Computed values

[PBEsol with a finer k-mesh on r²SCAN+rVV10 geometries] shorted metal-ferroelectric-metal structure of Pca2_1 Hf₀.₅Zr₀.₅O₂(001) with O-terminated IrO₂(100) as top and bottom electrodes, 8 cation planes thick, ordered alloy, rutile IrO2 strained to fit the film, abrupt single-domain model, polarization counted from cubic fluorite, with 1/2 O added for each outermost cation at its top interface, polarized toward the top interface (remark: the same calculation in HSE06 missed its lab check; an electrode reconstructed): electron barrier (interface that the polarization points away from) = 3.20 eV, electron barrier (interface that the polarization points toward) = 3.88 eV, hole barrier (interface that the polarization points away from) = 0.88 eV, hole barrier (interface that the polarization points toward) = 0.20 eV